Simulation summary

DFT-PBEsol run on Hf₄AgB₆Bi (space group P3m1) finished: E_f = -0.80 eV/atom
DFT-HSE06 run on AlSbO₃ (space group R3̄) finished: calculated energy band gap = 3.90 eV
DFT-r2SCAN run on LiAl2VN4 (space group I-42m), (101) surface finished: surface formation energy = 1.87 J m-2
r2SCAN, against HSE06's band edges run on Zr₃SiO₈ (space group I4̄2m), H at an interstitial site (Hᵢ) finished: donor transition level below the conduction band minimum = 1.50 eV, depth of the defect's deepest level from the nearer band edge = 1.50 eV, energy of the defect's acceptor level (E_VBM = 0) = 4.15 eV, formation energy of H_i⁺ at the VBM relative to H₂ gas = -1.67 eV
DFT-HSE06 run on Ca4Th3Sn2As8 (space group R-3m) finished: calculated energy band gap = 0.00 eV
DFT-r2SCAN run on Na₂Hf₅N₆ (space group R3̄m) finished: total magnetic moment per atom = 0.00 μB per atom
r2SCAN+rVV10 run on Pb₆Y₂HfSn₂Te₁₃ (space group P1̄) finished: E_f = -0.73 eV/atom
DFT-r2SCAN run on CsCoZr₃SiS₃ (space group R3̄m) finished: E_f = -1.37 eV/atom